Si2As (space group R-3m)
functional: r2SCAN+rVV10
average volume per atom: 22.0 A^3/atom

trigonal PbBe$_{15}$O$_{16}$ (space group P3)
functional: r²SCAN
average volume per atom: 7.9 A^3/atom

2H-LiTaSe$_2$
functional: HSE
average volume per atom: 17.9 A^3/atom

Sc2GaC (space group P63/mmc)
functional: r²SCAN
average volume per atom: 17.2 A^3/atom